Simulation summary

Calculations on aluminum arsenide (AlAs7) (#198) with HSE06 hybrid DFT yield a calculated band gap E_g of 0.73 eV.
With r2SCAN meta-GGA, we obtain for the (21-31) surface of BaPd5 (P6/mmm) a work function of 3.90 eV.